DFT results

crystal  symmetry  case  functional  remark  result
interstitial Te inside the layer in free-standing monolayer 2H-WTe2  -  -  r2SCAN+rVV10  the same atoms are lower as another defect; not checked against measurements  uncharged defect formation energy with solid tellurium as the reservoir 3.55 eV
surface vacancy on fcc Al(311)  -  ideal truncation of the bulk crystal  r²SCAN  not checked against measurements  ν0 across [0-11] from the Vineyard formula 350 THz; size of the imaginary frequency along the reaction coordinate at the transition state, jump across [0-11] 3.0 THz
a-SiO2 with an OH site density of 4.1 sites/nm²  -  reaction Ru(chd)(CO)3 → Ru(chd)(CO)2* + CO (Ru(chd)(CO)3 = tricarbonyl(1,3-cyclohexadiene)ruthenium) at a full inhibitor layer of butylphosphonic acid (bound by BuPO3H2 + OH* → PC4H10O3* + H2O; 3.4 per nm²), supercell area 1.45 nm², p_gas = 10 Pa  transition-state theory on optB88-vdW//r2SCAN+rVV10  not checked against measurements; from a constrained structure, not a true saddle; one patch of a glass that a learned potential made; the slab has a lower form; with estimated vibrations  log10 of the first-order rate constant for reaction of the adsorbed species, in s⁻¹, at 250 °C -24.9
HfI4 adsorption complex on clean W(110)  -  not dissociated, surface concentration 0.88E14 cm-2  r2SCAN+rVV10  partly dissociated, with a bond stretched by over 18%  slab deformation energy 0.23 eV; molecular deformation energy on adsorption 3.83 eV; interaction energy of the strained adsorbate and surface in the distortion/interaction analysis -9.58 eV; nonlocal dispersion component of E_ads -1.26 eV; change in zero-point energy upon adsorption 0.01 eV; maximum harmonic frequency of the adsorbate 192 cm^-1
C_Se in free-standing monolayer 2H-WSe2 under 4% biaxial tensile strain  -  -  r2SCAN+rVV10  not checked against measurements  formation energy when neutral (from graphite and solid Se) 3.26 eV
the reaction CH3C(N)NH2* → CH3C(N)NH* + H* on Al/Co-terminated CoAl(110)  -  -  harmonic transition-state theory on rev-vdW-DF2  this method missed its lab check on barriers  decadic logarithm of the forward rate coefficient in s⁻¹ at 200 °C 4.8; decadic logarithm of the forward rate coefficient in s⁻¹ at 300 °C 6.3; decadic logarithm of the forward rate coefficient in s⁻¹ at 400 °C 7.4; log₁₀(k_−1/s⁻¹), reverse step, per site with θ = 1 for each reacting adsorbate, T = 300 °C 1.8
amorphous In-Ga-Zn oxide (In:Ga:Zn = 1:1:2)  -  Zn atom (bonded to 4 O; to 5 O without the defect; 2.38 Å from the defect) at an O vacancy (charge +2; the missing O was bonded to 1 In, 1 Ga and 2 Zn; nearest metals Zn at 2.4 Å, Zn at 2.4 Å, Ga at 2.6 Å, Zn at 3.3 Å and Ga at 3.4 Å)  HSE06 on r2SCAN geometries  such values missed their lab check; a learned potential made the glass; includes a lasting rearrangement of the glass  ⁶⁷Zn C_Q -24.4 MHz
CuAl(001) surface Al vacancy (C2/m, Al/Cu-terminated)  -  cut: ideal, termination: lowest energy, cell angle β: 125°  GGA-PBEsol  the same calculation in r2SCAN missed its lab check on pure metals' adatoms; its lowest form is Cu vacancy plus Cu on Al's site  Em (∥ [0-10]) 0.94 eV; Q∥ (E_f + Em) for diffusion parallel to [0-10], stoichiometric crystal at 300 °C 1.88 eV; energy of the saddle point for diffusion in the [0-10] direction with respect to the unreconstructed defect 0.67 eV
[HfCl4(H2O)2] dissolved in water  -  singlet state, octahedral geometry  ωB97M-V/SMD//B3LYP-D4 with 12 explicit outer waters  -  total IAO charge on the outer water molecules 0.38 e
reaction Rh(acac)(cod)* → Rh(acac)* + cod* on Rh(211) precovered with 11.2 H per nm²  -  1.78 nm² cell, acac: acetylacetonate, cod: 1,5-cyclooctadiene  r2SCAN+rVV10//rev-vdW-DF2  the same calculation in rev-vdW-DF2 missed its lab check on clean surfaces' barriers; a lower path may have been missed; only an estimate, as no saddle converged; the slab's lower magnetic state isn't used  forward barrier Ea,fwd, referenced to the adsorbed reactant 0.91 eV; energy of the activated complex relative to the reactant in the gas phase -1.81 eV
single Zn atom on freestanding pristine monolayer NbS2 in the 1H phase  -  -  r2SCAN+rVV10 on rev-vdW-DF2 geometries  not checked against measurements; noisy, as this method makes the sheet falsely magnetic  penetration barrier through the sheet from the landing site 3.30 eV
wurtzite aluminum nitride  P6_3mc, hexagonal  Si_N, charge -1, atom: Si with 4 Al at 2.19 to 2.23 Å, part of the defect  r2SCAN ΔSCF  such values missed their lab check; the frozen core may make Si's shifts 10 to 20% too large  Si 2p core-level shift with respect to Si_Al in the +1 charge state -7.36 eV; initial-state contribution to the Si 2p core-level shift relative to substitutional Si on the Al site in charge state +1 -6.63 eV; final-state contribution to the Si 2p core-level shift relative to Si on the Al site in charge state +1 -0.73 eV
exchange reaction RhCl(PF3)2(g) + SiH2Cl2(g) → RhH(PF3)2(g) + SiHCl3(g)  -  -  PBE0-D3(BJ)//ωB97X-D3(BJ)  not checked against measurements  enthalpy of the singlet transition state for step 1 of 2 relative to the separated reactants at 298 K -65.3 kJ/mol
rhombohedral ZnInGaO4 (indium gallium zinc oxide)  R3m, rhombohedral  Y_Ga  r2SCAN with HSE06 band edges  -  only stable charge state 0.00 e
near-interface O vacancy with H incorporated in an amorphous Al2O3/bixbyite In2O3(001) stack  -  at a depth of 2.4 Å from interface 1 in bixbyite In2O3  r²SCAN  one site in one model; not checked against measurements  binding energy (positive if bound) relative to interstitial H 7.3 Å into the bixbyite In2O3 (Fermi level at the CBM of bixbyite In2O3) -0.01 eV
Si3Ge:P (space group P-4m2, 4.17% of Si sites, [P] = 1.5×10²¹ cm⁻³)  -  ordered alloy, periodic array of neutral dopants, site beside 4 Si, at the undoped r2SCAN lattice, site symmetry -42m, no spin-orbit coupling  TASK on r2SCAN geometries  not checked against measurements; another form is close in energy, and other methods may prefer it  Fermi-surface band velocity as a fraction of the undoped band's, corrected for folding by the dopant superlattice 0.98; Bloch spectral weight of the unfolded band at the Fermi level EF 97 %; relative P weight in the band's Fermi-surface states 4.8 %; projected weight of the undoped band on the atom to be replaced, at the Fermi surface 2.0 %
3-cation-layer free-standing (111) slab of cubic P-43m HfO2  -  pristine surface, fixed symmetry  HSE06 on r2SCAN+rVV10 geometries  not checked against measurements; keeps its phase only while its symmetry is held; the k-mesh can miss a band edge  EA (bulk band edge, higher-vacuum-level surface) 2.40 eV; EA (bulk band edge, lower-vacuum-level surface) 2.37 eV
SiH2Cl2 on F-terminated wurtzite ZnO(10-10), 11.9 F per nm²  -  not dissociated, surface concentration 0.75E14 cm-2  rev-vdW-DF2//r2SCAN+rVV10  not checked against measurements; the surface is metastable, as it has a lower form; at best metastable, as a reacted form is lower in r2SCAN+rVV10  electronic adsorption energy ΔE_ads, exothermic negative -0.38 eV
Cl at the coincidence interface of Cu(111) with two sheets of graphene  -  most stable interstitial site, one solute atom per 0.66 nm², matched at 12:13 surface cells, rotated by 16.1°, graphene strained by -1.5% and -1.5%  r2SCAN+rVV10  not checked against measurements; an idealized interface, with no sites tried inside the graphene  ΔE_seg (bulk Cu substitutional reference, negative = exothermic segregation) -1.95 eV
gaseous B(CF3)2  -  name: bis(trifluoromethyl)boron  B2GP-PLYP-D3(BJ)//ωB97X-D3(BJ)  not checked against measurements  VIE 10.56 eV; first adiabatic ionization energy (cation relaxes to a rearranged structure) 5.62 eV; vertical electron affinity 1.61 eV
hexagonal Ti (titanium)  P6_3/mmc, hexagonal  diffusion of interstitial Ag  optB86b-vdW on r2SCAN geometries  the same calculation in r2SCAN missed its lab check  height of the highest saddle point above the substitutional configuration of the diffusing atom 3.03 eV
interstitial H in amorphous Sn-Zn oxide (Sn:Zn = 1:2)  -  charge 0, with H bonded to Zn at 1.74 Å, Zn at 1.81 Å, and 2.27 Å from the nearest O  r²SCAN  a learned potential made the glass  net charge on H by Bader partitioning -0.16 e
a single Cu adatom on Ta(110) with Co in a quarter of its top layer  -  -  GGA-PBEsol  the same calculation in r2SCAN+rVV10 missed its lab check on metal adatoms; the added element's arrangement is assumed  Eb of the adatom relative to the free atom (negative = bound) -3.985 eV
2×1-reconstructed Si(001), otherwise H-terminated  -  reaction P(SiH3)3(g) → P(SiH3)2* + SiH3* (dissociative adsorption) at the two atoms of one dimer (bare Si and bare Si), surface supercell of 2.36 nm²  r2SCAN+rVV10  -  TS distance between the P and Si atoms that become bonded 2.28 angstrom; transition-state interatomic distance of the Si–Si bond made in the reaction 2.75 angstrom; transition-state interatomic distance of the P–Si bond broken in the reaction 2.43 angstrom; lower limit of the transition-state imaginary frequency 134 cm^-1